First-principles data

r2SCAN meta-GGA gives InAu₃Ba₆ in P2₁/m, monoclinic a formation energy of -0.58 eV per atom.
r2SCAN meta-GGA predicts that ZnCa₂Ge₃ in Fddd, orthorhombic has a formation energy of -0.54 eV per atom.
HSE06 hybrid DFT predicts that Ti₂CrO₅ in C2/c, monoclinic has a formation energy of -2.91 eV per atom.
HSE06 hybrid DFT predicts that P₄ON₆ in Pnnm, orthorhombic has a formation energy of -0.61 eV per atom.
r2SCAN meta-GGA predicts that WOsBe in Pnma has a formation energy of 0.01 eV per atom.
Experiment gives SnAg3 (Pmmn) a formation enthalpy of -16.7 kJ/mol (ε, 298 K, nominal composition Ag0.744Sn0.256, tin solution calorimetry). r2SCAN meta-GGA gives epsilon-SnAg₃ a formation energy of 0.02 eV per atom.
r2SCAN+rVV10 predicts that AlGeTe₃ in R-3, rhombohedral has a formation energy of -0.30 eV per atom.
r2SCAN meta-GGA gives Ca3Zr2O7 in Cmcm a formation energy of -3.48 eV per atom.
r2SCAN+rVV10 gives SrPdSb in Pnma a formation energy of -0.99 eV per atom.
r2SCAN+U predicts that ZnCoFe4O8 in R3m has a formation energy of -1.64 eV per atom.
r2SCAN+rVV10 predicts that LiAl2Te3I in Cm has a formation energy of -0.75 eV per atom.
r2SCAN meta-GGA gives Ga₄Sr₃O₉ in P-1, triclinic a formation energy of -2.55 eV per atom.
r2SCAN meta-GGA gives Zn₂BaF₆ in P-31m, trigonal a formation energy of -3.12 eV per atom.
r2SCAN+rVV10 gives ordered MoSe₀.₅S₁.₅ in P3m1, trigonal a formation energy of -0.93 eV per atom.
r2SCAN meta-GGA predicts that AlMo₅V₆ in Immm, orthorhombic has a formation energy of -0.17 eV per atom.
When CaMoO4 (I41/a) is measured, the formation enthalpy is -369.5 kcal/mol (298 K). r2SCAN+rVV10 predicts that scheelite-type CaMoO4 in I41/a has a formation energy of -2.79 eV per atom.